First-principles data

The etch step (*O)2SiF2 + CF3(g) → (*O)SiF2• + *OCF3 (CF3• breaking the Si-O back bond, from the O side) on non-crystalline SiO2 bearing 4.1 fluorine atoms per nm² (cleaving the 1.61 Å bond of one Si at the site, initially bound to F (1.56, 1.58 Å) and O (1.60, 1.61 Å), 1.45 nm² slab cell) was studied in transition-state theory on HSE06-D3(BJ)//r2SCAN+rVV10 (remark: this method missed its lab check on barriers; a lower path may exist; one patch of a glass that a learned potential made; one site of one small amorphous model; semilocal DFT tends to lower or remove radicals' barriers; the surface is metastable, as it has a lower form), where its log10 reaction rate (s⁻¹ per free site, from gas, 1 Torr, 25 °C) equals -38.5, its log10 reaction rate (s⁻¹ per free site, from gas, 1 Torr, 250 °C) equals -21.2, its log10 reaction rate (s⁻¹ per free site, from gas, 1 Torr, 600 °C) equals -11.8, its log10 k (k in s⁻¹, reaction from the adsorbed state, 25 °C) equals -30.9 and its log10 k (k in s⁻¹, reaction from the adsorbed state, 250 °C) equals -12.5. The etch step (*N)2(*NH)Si(SH) + HCl(g) → (*N)2(*NH)SiCl + H2S(g) (HCl replacing SH) on β-Si3N4(0001) with surface group densities of 6.0 nm⁻² for NH2 and 6.0 nm⁻² for NH (periodic slab with a lateral area of 1.50 nm²) was studied in transition-state theory on HSE06-D3(BJ)//r2SCAN+rVV10 with a ωB97M-V cluster correction (remark: r2SCAN+rVV10 missed its lab check on barriers; a higher saddle may lie on the way; a lower path may exist; the saddle may be that of another motion), where its log10 reaction rate (s⁻¹ per free site, from gas, 1 Torr, 250 °C) equals -10.5 and its log10 reaction rate (s⁻¹ per free site, from gas, 1 Torr, 600 °C) equals -4.8. The reaction PCl3(g) → PCl2* + Cl* (dissociative adsorption; PCl2 goes to the Ge adatom and Cl to the Ge rest atom) at an adatom and the nearest rest atom (bare Ge and bare Ge) on clean (111) surface of germanium in its 2×2 adatom reconstruction (1.66 nm² slab cell) was studied in transition-state theory on r2SCAN+rVV10 (remark: this method missed its lab check on barriers; a barrierless path may exist), where its base-10 logarithm of the per-site rate (s⁻¹, per free site) of barrier crossing from the gas at 1 Torr and 300 °C equals -0.4, its base-10 logarithm of the per-site rate (s⁻¹, per free site) of barrier crossing from the gas at 1 Torr and 400 °C equals -0.1, its base-10 logarithm of the per-site rate (s⁻¹, per free site) of barrier crossing from the gas at 1 Torr and 500 °C equals 0.1, its log10 of the surface reaction rate constant in s⁻¹, starting from the adsorbed state, at 300 °C equals 5.7, its log10 of the surface reaction rate constant in s⁻¹, starting from the adsorbed state, at 400 °C equals 6.6 and its log10 of the surface reaction rate constant in s⁻¹, starting from the adsorbed state, at 500 °C equals 7.3. Within transition-state theory on RPBE//r2SCAN+rVV10, the etch step Cl(g) → Cl (on the site's own Si), with the surface's Ge-Si parted (the first reaction of Cl• near the Si-Si back bond of (*Ge)(*Si)SiCl2; once the site has reacted with 1 Cl2; Ge in place of one of the site's Si neighbours) on Si(100)-(2×1), with one Cl on each dimer atom (1.18 nm² cell) (remark: r2SCAN+rVV10 missed its lab check on barriers; another bond may react more easily; includes the strain of a crowded layer; semilocal DFT tends to lower or remove radicals' barriers; without the halogen atom's spin-orbit coupling) is found to have a log10 reaction rate (s⁻¹ per free site, from gas, 1 Torr, 600 °C) of 3.5.